Simulation summary

Task: estimate the PBEsol result for LiAgGa2Te4 (I-4).
Answer: hole mass (harmonic mean over directions) 0.250 m_e, shear modulus (Hill average) 15.17 GPa, Young's modulus (Hill average) 40.15 GPa, elastic constant C11 51.56 GPa and elastic constant C12 30.06 GPa

Q: What does PBEsol give for YScIn2N4 (R3m)?
A: The hole mass (harmonic mean over directions) is 0.417 m_e, the shear modulus (Hill average) is 107.2 GPa, the Young's modulus (Hill average) is 268.8 GPa, the elastic constant C11 is 346.0 GPa and the elastic constant C12 is 110.1 GPa.

Q: What does r2SCAN+rVV10+SOC give for ordered MoSe1.25Te0.75 (P3m1) (remark: doubtful)?
A: The hole mass (harmonic mean over directions) is 1.282 m_e.

Q: What does MS-B86bl give for AgInGeTe4 (I-4)?
A: The hole mass (harmonic mean over directions) is 0.262 m_e.

Task: estimate the r²SCAN result for Zr2N2O (I4/mmm) (remark: doubtful).
Answer: hole mass (harmonic mean over directions) 0.752 m_e

Task: estimate the WC result for MgSnN2 (I41/amd) (remark: doubtful).
Answer: hole mass (harmonic mean over directions) 0.885 m_e

Task: estimate the MGGAC result for Ge2BiSbSe5 (Cm).
Answer: hole mass (harmonic mean over directions) 0.336 m_e

Q: What does r²SCAN give for BeSeO4 (I-4) (remark: doubtful)?
A: The hole mass (harmonic mean over directions) is 2.683 m_e.

Q: What does SG4 give for K3F2Br (Immm) (remark: doubtful)?
A: The hole mass (harmonic mean over directions) is 1.509 m_e.

Task: estimate the r2SCAN+D3(BJ)-ATM result for InGaV2O8 (C2/m) (remark: doubtful).
Answer: hole mass (harmonic mean over directions) 1.898 m_e

Q: What does HISS give for Cs2Rb2Au2HCl (P2/m)?
A: The hole mass (harmonic mean over directions) is 0.708 m_e, the shear modulus (Hill average) is 5.48 GPa, the Young's modulus (Hill average) is 13.97 GPa, the highest zone-centre vibration of the computed cell is 504.0 cm⁻¹, the energy of mixing from Cs4Au2HCl and Rb4Au2HCl in the P2/m structure is 3.174 meV/atom and the Poisson's ratio (Hill average) is 0.274.

Task: estimate the r2SCAN+D3(BJ) result for CsNbO3 (R3m) (remark: doubtful).
Answer: hole mass (harmonic mean over directions) 2.318 m_e